With r²SCAN, we obtain for a (100) film of NbPt3 (about 9 Å thick) an average DOS within approximately ±0.2 eV of the Fermi level of 0.595 states/eV per atom.

With GGA-PBEsol, we obtain for the (010) surface of V3Cr (Immm) (6.2 Å film) a workfunction of 4.91 eV.